Computed values

r2SCAN meta-GGA run on tetragonal FeNi4 (#87), (231) surface finished: work function = 4.5 eV; vs measured: FeNi4 (Fm-3m): work function 5 eV
r2SCAN meta-GGA run on B20 FeGe (P213), (100) surface finished: work function = 4.6 eV
r²SCAN+rVV10 run on monoclinic In2BiSb (#10), (001) surface finished: work function = 4.4 eV
r2SCAN meta-GGA run on tetragonal ThMn4C4 (#87), (211) surface finished: work function = 3.1 eV
r2SCAN meta-GGA run on rhombohedral BaCdInBi2 (#166), (10-17) surface finished: work function = 3.7 eV
r²SCAN+rVV10 run on orthorhombic SrAgBi (#62), (013) surface finished: work function = 3.7 eV
r2SCAN meta-GGA run on tetragonal Sc2Ir5SnB2 (#127), (201) surface finished: work function = 4.3 eV
DFT (PBEsol) run on LaCr2Th2N6 (I4/mmm), (105) surface finished: work function = 4.0 eV
r2SCAN meta-GGA run on tetragonal MnAl3 (#139), (112) surface finished: work function = 4.2 eV
r2SCAN meta-GGA run on hexagonal MnCo3 (#194), (0001) surface finished: work function = 4.5 eV
r2SCAN meta-GGA run on rhombohedral Ca2MnAl3 (#166), (21-31) surface finished: work function = 3.3 eV
r2SCAN meta-GGA run on tetragonal Fe4Ir (#87), (501) surface finished: work function = 4.2 eV
r2SCAN meta-GGA run on hexagonal LaHg2 (#194), (10-10) surface finished: work function = 3.1 eV
r2SCAN meta-GGA run on tetragonal Y2ThFeC3 (#123), (110) surface finished: work function = 3.2 eV
r2SCAN meta-GGA run on orthorhombic ScPtZn2 (#59), (001) surface finished: work function = 4.4 eV
r2SCAN meta-GGA run on cubic ScTaCo6 (#225), (211) surface finished: work function = 4.0 eV
r2SCAN meta-GGA run on rhombohedral GdCo (#166), (0001) surface finished: work function = 3.3 eV
r2SCAN meta-GGA run on tetragonal Mn2RhPt (#139), (112) surface finished: work function = 4.7 eV
r2SCAN meta-GGA run on tetragonal Mn4CuGe (#123), (111) surface finished: work function = 4.0 eV
r²SCAN+rVV10 run on orthorhombic VSe5 (#63), (010) surface finished: work function = 4.5 eV
r2SCAN meta-GGA run on hexagonal PtHg (#191), (20-21) surface finished: work function = 4.9 eV
r2SCAN meta-GGA run on monoclinic Hf2V2C3 (#12), (31-1) surface finished: work function = 3.9 eV
r2SCAN meta-GGA run on orthorhombic Mn2Fe3 (#67), (041) surface finished: work function = 3.9 eV
r2SCAN meta-GGA run on tetragonal Ta2OsSi (#86), (100) surface finished: work function = 4.7 eV
r2SCAN meta-GGA run on orthorhombic NiTh4N3 (#63), (111) surface, non-spin-polarized finished: work function = 2.6 eV
DFT (PBEsol) run on tetragonal Ca5PtSi2 (#140), (211) surface finished: work function = 2.6 eV
r2SCAN meta-GGA run on tetragonal Ho2In3 (#83), (210) surface finished: work function = 3.7 eV
r2SCAN meta-GGA run on trigonal Cr2Ru3Al (#164), (10-12) surface finished: work function = 4.7 eV
r2SCAN meta-GGA run on hexagonal ThFe2 (#194), (10-10) surface finished: work function = 2.9 eV
r2SCAN meta-GGA run on tetragonal LiBa3Sc2GaAs2O5 (#119), (100) surface finished: work function = 2.9 eV
r²SCAN+rVV10 run on rhombohedral Sr2Sb2Te3 (#166), (01-15) surface finished: work function = 4.1 eV
r2SCAN meta-GGA run on orthorhombic NbMnAs (#62), (111) surface finished: work function = 3.8 eV